We ran rev-vdW-DF2 on CH2CH2I on the (110) surface of molybdenum precovered with 10.7 CO species per nm² (surface cell area 1.12 nm²) and found that its net Bader charge of the adsorbate is -0.10 e, its work-function difference between the surface with and without the adsorbate is -0.51 eV and its harmonic ν_max of the adsorbate is 3092 1/cm.

We ran r2SCAN+rVV10 on rev-vdW-DF2 geometries on an ordered monolayer of the thiol C4H10S (R-SH → RS* + ½ H2, R = butyl) on bare CoSi2(111), ending in a Si-Co-Si trilayer (surface density 5.47 molecules per nm², 2 in each cell) (remark: not checked against measurements) and found that its monolayer formation energy per molecule from the uncoated substrate and the vapor (negative values favorable) is -1.37 eV and its WF of the uncoated surface is 5.34 eV.

We ran HSE06 on an O vacancy with added Cl near the interface of orthorhombic Hf0.5Zr0.5O2(100) on amorphous Al2O3 (0.0 Å into the amorphous Al2O3 from interface 1) (remark: one site in one model) and found that its net spin moment of the cell at charge +1 is 0.00 μB, its d_min of the Cl atom (bond to Al, q = +1) is 2.410 Å and its IAO charge of the Cl atom, charge state +1 is -0.04 e.

When Si2Cl6 adsorbed on the Si-terminated (111) face of C54-type TiSi2 after preadsorption of 5.1 I atoms per nm² (surface cell area 1.36 nm²) is calculated with rev-vdW-DF2, the net Bader charge of the adsorbate is -0.04 e, the work-function difference between the surface with and without the adsorbate is -0.07 eV and the harmonic ν_max of the adsorbate is 593 1/cm.

We ran r2SCAN+rVV10 on polar orthorhombic (Pca21) ZrO2 with Al on 12.5% of the cation sites and compensating vacancies on 3.12% of the O sites ((111)-oriented film at 0% biaxial strain, single Zr28Al4O62 special quasirandom structure) (remark: not checked against measurements; the polar phase is strongly distorted) and found that its unit-cell parameter a is 5.248 Å, its cell parameter b is 5.002 Å and its c-axis length is 5.081 Å.

When a complex of silicon incorporated on the aluminum sublattice and a nitrogen interstitial (Si(Al)–N(i)) in wurtzite AlN (q = 0, point group Cs) is calculated with HSE06 at r2SCAN's lattice, the N–N bond length at the defect is 1.458 Å and the length of the shortest Si–N bond at the defect center is 1.651 Å.

When one Mn adatom on the W(110) surface biaxially compressed by 3% is calculated with PBEsol (remark: the same calculation in r2SCAN+rVV10 missed its lab check on metal adatoms), the Ead, free-atom reference (negative for exothermic adsorption) is -3.884 eV.

When a complex of an indium substitutional and the oxygen interstitial (In(Si)–O(i)) in Si-I (spin-polarized, total moment 0 μB at charge state +1 and 1 μB at charge state 0) is calculated with HISS (remark: other motions may carry the capture; such barriers missed their lab check, and real ones can be far lower), the nonradiative electron capture barrier in the Marcus approximation, charge state +1 before capture is 0.55 eV.

When a Zn atom (neighbours O at 1.92, 2.00 and 2.05 Å; H at 1.69 Å; nearest metal Zn at 3.03 Å; 1.69 Å from the defect) at an O vacancy holding one H (charge +1; as H on metal; the missing O was bonded to 1 Ga and 3 Zn; nearest metals Zn at 1.8 Å, Zn at 1.8 Å, Zn at 2.2 Å, Ga at 2.7 Å and Zn at 3.3 Å) in a-InGaZnO (In:Ga:Zn = 1:1:2) is calculated with HSE06 ΔSCF on r2SCAN geometries (remark: not checked against measurements; a learned potential made the glass; without the cell's charged background, about 0.2 eV higher per unit of positive charge), the zinc 2p core-level binding energy minus its mean value in the film without defects is 0.24 eV.

When the oxygen interstitial (O(i)) in ZrC (Fm-3m) (energetically most favorable site, O from gaseous O2 dislodges C and takes its place, 6 Zr and 1 C around O, host C moved off regular sites) is calculated with r2SCAN+rVV10 on rescaled r2SCAN geometries (remark: not checked against measurements), the E_sol (no ZPE) is -1.37 eV and the solution energy including r2SCAN zero-point energy is -1.36 eV.

We ran r2SCAN+rVV10 on polar orthorhombic (Pca21) ZrO2 with Nd on 6.25% of the cation sites and compensating vacancies on 1.56% of the O sites ((001) film at -2% biaxial strain, one quasi-random Zr30Nd2O63 cell, single domain, axis 1 the long one and 3 along the polarization as counted from fluorite) (remark: not checked against measurements) and found that its elastic constant C11 is 405 GPa, its elastic constant C22 is 355 GPa, its elastic constant C33 is 383 GPa, its elastic constant C23 is 135 GPa, its elastic constant C13 is 132 GPa and its elastic constant C12 is 178 GPa.

When gaseous InMe(OH)2 (name: dihydroxo(methyl)indium) is calculated with binary-encounter-Bethe (BEB) theory on G0W0 levels//ωB97X-D3(BJ) (remark: not checked against measurements), the electron-impact ionisation rate coefficient for Maxwellian electrons at kT = 2 eV is 2e-16 m³/s, the electron-impact ionisation rate coefficient for Maxwellian electrons at kT = 3 eV is 1.9e-15 m³/s, the electron-impact ionisation rate coefficient for Maxwellian electrons at kT = 5 eV is 1.3e-14 m³/s and the electron-impact ionisation rate coefficient for Maxwellian electrons at kT = 10 eV is 7.3e-14 m³/s.

We ran r2SCAN+rVV10 on the band of the Ge-H stretch of GeH bonded to three Ge (2 modes per cell) beside the reacting site before the step B2H6(g) → BH3* + BH3(g) (at two bonded surface atoms (bare Ge and bare Ge)) on otherwise H-covered Ge(110) (1.4 nm² cell) and found that its mean bond distance of the stretching bonds is 1.547 Å and its interatomic force constant along the bond axis, from the Cartesian Hessian is 14.6 eV/Å².

We ran LAK on r2SCAN geometries on an O atom (bonded to 1 In, 1 Ga and 1 Zn; 2.90 Å from the defect) at an O vacancy holding one H (charge -1; as H on metal; the missing O was bonded to 1 In, 1 Ga and 2 Zn; nearest metals Zn at 1.9 Å, Zn at 2.0 Å, Ga at 2.0 Å, In at 2.2 Å and Zn at 2.8 Å) in amorphous In-Ga-Zn oxide (In:Ga:Zn = 1:3:6) (remark: such values missed their lab check; a learned potential made the glass; it may ionize in a larger cell; metals trap two of the electrons, and in HSE06 such forms are almost never as stable as charge +1) and found that its ¹⁷O quadrupolar coupling constant C_Q is 4.76 MHz.

When an In atom (bonded to 5 O; 3.64 Å from the defect) at an O vacancy (charge +2; the missing O was bonded to 2 In and 1 Zn; nearest metals In at 2.4 Å, Zn at 2.6 Å, In at 2.8 Å, In at 3.0 Å and In at 3.1 Å) in In-Zn-O in the amorphous phase (In:Zn at. ratio 2:1) is calculated with r²SCAN (remark: not checked against measurements; a learned potential made the glass; without the cell's charged background, about 0.2 eV higher per unit of positive charge; with the core hole its sign may differ), the initial-state In 1s core-level shift (CLS) from the mean In binding energy in the defect-free film is 0.17 eV and the initial-state chemical shift of the In 1s XPS binding energy from the same atom's defect-free value is 0.03 eV.

When a V_Si(H)_3 complex in the near-interface region of HfO2 on Si(001) (depth 3.1 Å in the Si, upper (001) face against HfO2, interface 1) is calculated with HSE06 (remark: one site in one model), the net spin moment of the cell at charge +1 is 0.00 μB.

We ran r2SCAN+rVV10 on the reaction H* + H* → H2(g) (recombinative desorption) at two top atoms that face each other across a trough (In-H and Sb-H) on InSb (110) surface, otherwise clean (1.80 nm² surface cell) (remark: not checked against measurements) and found that its E_rxn to fully separated products is -0.64 eV, its reaction energy ΔE before by-product desorption, products adsorbed is -0.71 eV and its E_des of the gaseous product is 0.07 eV.

We ran PBEsol on r2SCAN geometries on an extra Ga atom in amorphous TaC (relaxed from the largest voids, mean over sites) (remark: not checked against measurements; a learned potential made the glass; the glass settled further at some sites; an estimate, as the glass settled further at some sites) and found that its heat of solution relative to bulk Ga is 0.00 eV.

When the reaction Al(hfac)I2* → Al(hfac)I* + I* on Al/Cu-terminated η2-CuAl(001) (axes b < c < a) (hfac: hexafluoroacetylacetonate) is calculated with r2SCAN+rVV10//rev-vdW-DF2 (remark: the same calculation in rev-vdW-DF2 missed its lab check), the transition-state energy relative to the adsorbed reactant is 0.05 eV and the transition-state energy relative to the gas-phase reactant is -3.14 eV.

When gaseous Ru(NH2)(hfac)(CO)2 (name: amidodicarbonyl(hexafluoroacetylacetonato)ruthenium) is calculated with ωB97X-D3(BJ), the smallest angle subtended at ruthenium by its carbon and nitrogen neighbours is 92 °, the largest carbon–ruthenium–nitrogen bond angle is 114 °, the smallest angle subtended at ruthenium by its carbon and oxygen neighbours is 92 °, the largest carbon–ruthenium–oxygen bond angle is 175 °, the smallest angle subtended at ruthenium by its nitrogen and oxygen neighbours is 84 ° and the largest nitrogen–ruthenium–oxygen bond angle is 153 °.

We ran r2SCAN+rVV10 on rescaled rev-vdW-DF2 geometries on an interstitial oxygen impurity just beneath the (111) face of platinum (2 O adatoms per cell (4.2 nm⁻²), the most weakly bound one moved to its preferred subsurface site no deeper than 2.15 Å while the rest remain adsorbed) (remark: the same calculation in rev-vdW-DF2 missed its lab check on pure metals) and found that its energy relative to the O adatom is 1.32 eV.

When a bilayer of BiTeCl (Te-Bi-Cl from the bottom) in AbC CaB stacking (anion positions in capital letters, lowest atomic plane first) is calculated with HSE06-D3(BJ) on r2SCAN+rVV10 geometries (remark: not checked against measurements), the potential step ΔV (upper minus lower vacuum) is -2122.5 mV.

When the gas-phase protolysis Pt(CH3)3Cp + N2H4 → Pt(NH2NH)(CH3)3 + CpH is calculated with ωB97M-V//ωB97X-D3(BJ), the quantum tunnelling correction factor at 100 °C from the Eckart model for the highest transition state is 1, the quantum tunnelling correction factor at 200 °C from the Eckart model for the highest transition state is 1, the quantum tunnelling correction factor at 300 °C from the Eckart model for the highest transition state is 1 and the quantum tunnelling correction factor at 400 °C from the Eckart model for the highest transition state is 1.

When the band of the Mo-O stretch of O bonded to Ir and Mo (one mode per cell) at the reacting site after the step MoO2Cl2 → MoOCl2* + O* on bare Ir(111) (1.0 nm² cell) is calculated with rev-vdW-DF2 (remark: such values missed their lab check in r2SCAN+rVV10; the product may have lower forms), the harmonic frequency ω is 812 1/cm.

When Ru(C2H4)F4 adsorbed on Al/Ru-terminated RuAl(110) is calculated with rev-vdW-DF2 (remark: some starts fell apart, so it may be short-lived), the net Bader charge of the adsorbate is -2.22 e, the work-function difference between the surface with and without the adsorbate, one adsorbate per 1.01 nm² is 0.04 eV and the harmonic ν_max of the adsorbate is 3138 1/cm.

When PtSSe (S-Pt-Se from the bottom) on HfS2 at an upper-layer sliding of 5/12 of the long cell diagonal from AbC CaB stacking (sites lettered from the bottom, anions upper-case, strained to a shared lattice, AbC AbC at 1/3) is calculated with r2SCAN+rVV10 (remark: not checked against measurements), the E − E(AbC AbC) is 14.04 meV per unit cell, the interlayer gap Δz between the interfacial atomic planes is 3.012 Å and the potential step ΔV (upper minus lower vacuum) is 638.6 mV.

When a complex of aluminum incorporated on the silicon sublattice and the hydrogen interstitial (Al(Si)–H(i)) in α-quartz SiO2 (P3221) (spin-polarized, total moment 0 μB at charge state 0 and 1 μB at charge state -1) is calculated with r²SCAN (remark: one charge is never the lowest (negative U); such energies were too low in their lab check), the vertical optical ionization energy, electron to the conduction band, initial charge state -1 is 5.70 eV and the vertical emission energy for radiative capture of a hole by the defect in charge state -1 is 0.91 eV.

When a Ga atom (bonded to 5 O; 3.51 Å from the defect) at interstitial H (charge -1; as a hydroxyl; nearest metals Ga at 2.4 Å, Ga at 2.6 Å, Ga at 2.8 Å, Ga at 2.9 Å and Ga at 3.1 Å) in Ga-Zn-O in the amorphous phase (Ga:Zn at. ratio 2:1) is calculated with r²SCAN (remark: not checked against measurements; a learned potential made the glass; metals trap two of the electrons; without the cell's charged background, about 0.2 eV higher per unit of positive charge; with the core hole its sign may differ), the initial-state Ga 1s core-level shift (CLS) from the mean Ga binding energy in the defect-free film is 0.30 eV and the initial-state chemical shift of the Ga 1s XPS binding energy from the same atom's defect-free value is 0.12 eV.

We ran HSE06 on r2SCAN geometries on an O atom (bonded to 2 Ga and 1 Zn; 3.87 Å from the defect) at an O vacancy with one H 4.2 Å away (charge -1; as H on metal; the missing O was bonded to 2 In and 2 Ga; the metals nearest to the vacant site are In at 1.6 Å, Zn at 1.8 Å, Ga at 1.9 Å, Ga at 3.1 Å and Ga at 3.6 Å) in a-InGaZnO (In:Ga:Zn = 2:3:1) (remark: such values missed their lab check; a learned potential made the glass; it may ionize in a larger cell; metals trap two of the electrons, and in HSE06 such forms are almost never as stable as charge +1) and found that its ¹⁷O quadrupolar coupling constant C_Q is 6.39 MHz.

We ran HSE06 on r2SCAN geometries on an O atom (neighbours Ga at 1.81 Å (which has 4 O), Ga at 1.86 Å (3 O), Zn at 1.98 Å (4 O); 3.56 Å from the defect) at an O vacancy holding one H (charge 0; as H on metal; the missing O was bonded to 1 Ga and 3 Zn; nearest metals Zn at 1.6 Å, Ga at 1.9 Å, Zn at 2.3 Å, Zn at 2.3 Å and Ga at 3.2 Å) in Ga-Zn-O in the amorphous phase (Ga:Zn at. ratio 1:5) (remark: a learned potential made the glass; it may ionize in a larger cell; this form is never the stable one in HSE06) and found that its spin-up minus spin-down s-electron count in the atomic PAW sphere is 0.008 electrons and its p spin population ρp inside the atom's PAW sphere is 0.048 electrons.

When the band of the skeletal bend at C bonded to Co, O and three Rh (mixed with the antisymmetric Co-C stretch of CH bonded to two C and Co; antisymmetric Rh-C stretch of C bonded to Co, O and three Rh; one mode per cell) at the reacting site after the step CoCp(CO)2 → Co(C5H5)(CO)* + CO* on adsorbate-free Rh(111) (cell area 1.0 nm²) is calculated with rev-vdW-DF2 (remark: such values missed their lab check in r2SCAN+rVV10; the product may have lower forms), the harmonic frequency ω is 354 1/cm.

We ran rev-vdW-DF2 on Rh in place of one N atom 4.3 Å below the TiN(100) surface (remark: this method missed its lab check on pure metals) and found that its substitutional formation energy of Rh on the N site relative to bulk Rh and NH3(g) − 3/2 H2 is 6.27 eV.